Calculated properties

- (110) CrFeCoGa surface (#216), 4.0 Å thick film: DFT-PBEsol vacuum work function 4.89 eV